According to r²SCAN on r²SCAN+rVV10 geometries, the reaction Si-O + HCl → Si-Cl + H-O of one molecule with one Si-O bond in hydrogen-free silicon oxycarbide glass with 9 atomic percent carbon (simulated as Si42C10O64) (mean over 3 typical bonds) (remark: barely checked against measurements; the glass is a bond-switching model; probably about 0.2 eV too low, to judge by coupled cluster on molecules; at some sites the attacked bond doesn't fully break) has a transition state energy E_TS (referenced to the free gas and pristine glass) of 1.98 eV and an E_act with respect to the molecule's most favorable state next to the bond of 1.71 eV.